Formula; Symmetry; Case; Functional; Remark; Energy relative to the P1 order with 58% unlike pairs [meV/atom]
triclinic ordered FeSi4As1.5P2.5; P1; P1 order with 47% unlike pairs; MS0; doubtful: it includes the strain energy of another functional's geometry; 4.448